Computed values

formula & symmetry & system & theory & remark & ballistic conductance per width [G₀/nm] & ballistic conductance per cross-sectional area [×10¹⁵ S/m²] & ratio to the bulk's ballistic conductance per area & ratio to the bulk's conductivity (at the same constant relaxation time) & ratio to the clean film's ballistic conductance (along the same crystal direction) \\
\hline
CoSi$_{2}$ & Fm$\bar{3}$m & self-supporting film (orientation (100), thickness 0.71 nm), 5 atomic planes, Si termination on each side, ordered N adsorption on the top surface at 7.1 atoms nm⁻², [001] transport at 300 K & RPBE on rescaled r2SCAN geometries & not checked against measurements & 5.45 & 0.588 & 0.747 & 0.511 & 0.791 \\
Ir & Fm$\bar{3}$m & self-supporting film (orientation (111), thickness 1.78 nm), 8 atomic planes, ordered array of 7.8 F adatoms per nm² on the upper surface, at 300 K, current flow in the [1$\bar{2}$1] direction & RPBE on rescaled r2SCAN geometries & not checked against measurements & 33.4 & 1.44 & 0.730 & 0.569 & 0.879 \\